Calculated properties

* rhombohedral BiIn2NaI6 (space group #146): hybrid DFT (HSE06) enthalpy of formation -0.7 eV atom⁻¹